DFT results

r2SCAN meta-GGA predicts that Nb2Sn3 (010) (Cmce) (10.1-Å-thick slab) has a surface energy of 1.04 J/m². DFT (PBEsol) predicts that the (010) surface of HgZn2Se3 (Cc) (18.5 Å film) has a surface energy of 0.30 J/m². MACE-MPA-0 (machine-learned potential) gives the (010) surface of Co3PdNi (Cmcm) (11.2 Å film) a surface energy of 1.69 J/m². optPBE-vdW predicts that the (001) surface of YZn2Sn2 (Cmcm) (6.5 Å film) (remark: doubtful: it includes the strain energy of another functional's geometry) has a surface energy of 0.86 J/m². r2SCAN meta-GGA gives the (110) surface of Y4AuAl3 (P4/mmm) (7.6 Å film) a surface energy of 1.16 J/m². DFT (PBEsol) predicts that YPd6Zn5 (010) (Cmmm) (18.5-Å-thick slab) has a surface energy of 1.61 J/m². PET-MAD-S 1.6+D3(BJ) (machine-learned potential) predicts that YInSe3 (11-20) (R3c) (3.5-Å-thick slab) has a surface energy of 0.69 J/m². PET-OMat-S (machine-learned potential) predicts that orthorhombic YVO3 (100) (11.2-Å-thick slab) has a surface energy of 1.31 J/m². HSE06 hybrid DFT gives Au4CuGa (010) (Cmmm) (16.3-Å-thick slab) (remark: doubtful: it includes the strain energy of another functional's geometry) a surface energy of 0.79 J/m². HSE06 hybrid DFT predicts that Pb5Se2Te3 (100) (Immm) (6.7-Å-thick slab) (remark: doubtful: the cells may differ in a second way, such as a distortion that only some of them made, so their differences needn't come from the stated change) has a surface energy of 0.39 J/m². MACE-MPA-0 (machine-learned potential) predicts that Y8FeGa2 (100) (C2/m) (8.5-Å-thick slab) has a surface energy of 1.05 J/m². r2SCAN meta-GGA predicts that Ta6CrRu (100) (I4/mmm) (11.2-Å-thick slab) has a surface energy of 2.88 J/m². PET-OMAD-S (machine-learned potential) gives the (001) surface of La2Rh2Zn (C2/c) (11.5 Å film) a surface energy of 1.33 J/m². PET-OMAD-S (machine-learned potential) predicts that Nb2GaN (10-10) (P63/mmc) (10.8-Å-thick slab) has a surface energy of 2.36 J/m². r2SCAN meta-GGA gives Cs2ScAgF6 (110) (Fm-3m) (9.5-Å-thick slab) a surface energy of 0.38 J/m². DFT (PBEsol) gives LiTaCoGa (110) (F-43m) (4.1-Å-thick slab) a surface energy of 2.07 J/m². SevenNet-0 (machine-learned potential) gives the (100) surface of Hf3Si2 (P4/mbm) (14.0 Å film) a surface energy of 2.36 J/m². DFT (PBEsol) gives SrAuBi (11-20) (P-6m2) (9.5-Å-thick slab) a surface energy of 0.66 J/m². r2SCAN+D3(BJ)-ATM gives In2Ga3As3Sb2 (010) (Cm) (8.5-Å-thick slab) a surface energy of 0.62 J/m². r2SCAN meta-GGA gives Ta5Nb4Ru (110) (P4/mmm) (9.1-Å-thick slab) a surface energy of 2.45 J/m². PET-OMat-S (machine-learned potential) predicts that ScIrGa (10-10) (P-62m) (6.1-Å-thick slab) has a surface energy of 1.44 J/m². r2SCAN meta-GGA predicts that Y5HfN6 (010) (C2/m) (15.2-Å-thick slab) has a surface energy of 2.22 J/m². r2SCAN meta-GGA gives SrLaSi4 (100) (I-4m2) (8.7-Å-thick slab) a surface energy of 1.01 J/m². DFT-LDA gives HfTaNiSi2 (010) (C2/m) (7.6-Å-thick slab) (remark: doubtful: it includes the strain energy of another functional's geometry) a surface energy of 2.88 J/m².